{"compound": "ordered CrSe0.5Te0.5", "space_group": "Pmn2_1, no. 31", "method": "MACE-MPA-0 (machine-learned potential)", "remark": "without LO-TO splitting", "top optical phonon [cm-1]": 201}
{"compound": "Ba3HfTi2O9", "space_group": "Cm, no. 8", "system": "(001) biaxial strain, ε = -2.25%", "method": "MACE-MPA-0 (machine-learned potential)", "energy relative to the unstrained cell [meV/atom]": 12.73, "mean in-plane stress, positive in tension [GPa]": -6.618}
{"compound": "SnNbGe2", "space_group": "P3m1, no. 156", "method": "PET-OMAD-S (machine-learned potential)", "shear modulus (Hill average) [GPa]": 5.76, "Young's modulus (Hill average) [GPa]": 16.74, "elastic constant C11 [GPa]": 61.00, "elastic constant C12 [GPa]": 47.36, "elastic constant C13 [GPa]": 65.29, "elastic constant C33 [GPa]": 119.0}
{"compound": "zinc blende ZnS", "system": "(001) biaxial strain, ε = -1.5%", "method": "PET-OMat-S (machine-learned potential)", "energy relative to the unstrained cell [meV/atom]": 2.618, "mean in-plane stress, positive in tension [GPa]": -1.404}
{"compound": "Ti8C5", "space_group": "R-3m", "system": "+1% biaxial strain in the (11-20) plane", "method": "PBEsol", "volume [Å³/atom]": 12.3}
{"compound": "ordered Hf0.5Zr0.5O2", "space_group": "P-4m2, no. 115", "system": "+2.4% [001] uniaxial strain, lateral dimensions fixed", "method": "PBEsol", "energy relative to the unstrained cell [meV/atom]": 5.437, "uniaxial stress, positive in tension [GPa]": 6.816}
{"compound": "ordered Si2.5Ge0.5P4", "space_group": "Cc, no. 9", "method": "LDA", "mean electron mass [m_e]": 0.40}
{"compound": "Si6C4SnGe", "space_group": "P1", "method": "r²SCAN", "density of states within about 0.4 eV of the Fermi level [states/eV per atom]": 0.188}
{"compound": "Pb3GeSn2", "space_group": "Imm2, no. 44", "system": "(010) plane strained biaxially by +4.5%, remaining dimensions unchanged", "method": "MACE-MPA-0 (machine-learned potential)", "energy relative to the unstrained cell [meV/atom]": 26.25, "mean in-plane stress, positive in tension [GPa]": 2.325}
{"compound": "SnSiO4", "space_group": "C2221", "system": "+2.4% uniaxial strain along [100], other dimensions held", "method": "SevenNet-l3i5 (machine-learned potential)", "energy relative to the unstrained cell [meV/atom]": 0.521, "uniaxial stress, positive in tension [GPa]": 0.397}
{"compound": "CdSnS2", "space_group": "P3m1, no. 156", "method": "CHGNet 0.3.0 (machine-learned potential)", "volume [Å³/atom]": 28.8}
{"compound": "rock salt gallium(III) nitride", "space_group": "Fm-3m, no. 225", "method": "PBE", "bulk modulus [GPa]": 206, "experiment": "bulk modulus 208 GPa (NaCl type, high-pressure phase, equation-of-state fit, high-pressure X-ray diffraction)"}
{"compound": "LuInO3", "space_group": "Pnma", "method": "HSE03", "calculated band gap [eV]": 3.72}
{"compound": "ordered Cd0.5Zn0.5Te", "space_group": "P3m1, no. 156", "system": "(0001) biaxial strain, ε = +0.8%", "method": "PBE", "volume [Å³/atom]": 33.4}
{"compound": "ordered TiS1.5Se0.5", "space_group": "P3m1, no. 156", "method": "PBE+rVV10L", "volume [Å³/atom]": 20.2}
{"compound": "FeCo7", "space_group": "P4/mmm, no. 123", "system": "-1.5% [100] uniaxial strain, lateral dimensions fixed", "method": "PBEsol", "density of states within about 0.2 eV of the Fermi level [states/eV per atom]": 1.117, "spin polarisation near the Fermi level [%]": -61.57, "largest spin moment on one atom [μB]": 2.506, "energy relative to the unstrained cell [meV/atom]": 2.593, "uniaxial stress, positive in tension [GPa]": -4.795}
{"compound": "Zn2NCl", "space_group": "P3m1, no. 156", "system": "(0001) biaxial strain, ε = +2%", "method": "PBE+D3(BJ)", "volume [Å³/atom]": 17.1}
{"compound": "Sc2CuS4", "space_group": "I4/mmm, no. 139", "method": "SevenNet-0 (machine-learned potential)", "energy of formation [eV/atom]": -1.03}
{"compound": "RhCo", "space_group": "R-3m", "method": "LDA", "remark": "not the ground state", "density [g/cm³]": 11.41, "mean distance to the nearest neighbour [Å]": 2.531, "lattice constant a [Å]": 2.576, "lattice constant c [Å]": 12.29, "shortest distance from Rh to another atom [Å]": 2.531}
{"compound": "HgS", "space_group": "P63mc", "system": "+1.12% shear strain between [11-20] and [1-100]", "method": "PBEsol", "mean distance to the nearest neighbour [Å]": 2.548, "shortest distance from Hg to its first shell of neighbours [Å]": 2.548, "longest distance from Hg to its first shell of neighbours [Å]": 2.556}
{"compound": "CuAuO2", "space_group": "R-3m, no. 166", "method": "revTPSS", "calculated band gap [eV]": 0.00}
{"compound": "NaInS2", "space_group": "R-3m, no. 166", "system": "(0001) biaxial strain, ε = +2.4%", "method": "LDA", "energy relative to the unstrained cell [meV/atom]": 8.923, "mean in-plane stress, positive in tension [GPa]": 2.966}
{"compound": "CoRuPt2Ni4", "space_group": "Pmmm, no. 47", "method": "PBEsol", "density of states within about 0.2 eV of the Fermi level [states/eV per atom]": 1.466, "spin polarisation near the Fermi level [%]": -29.05, "largest spin moment on one atom [μB]": 1.704}
{"compound": "InAlAsSb", "space_group": "Pmm2, no. 25", "method": "PBE", "energy of formation [eV/atom]": -0.22}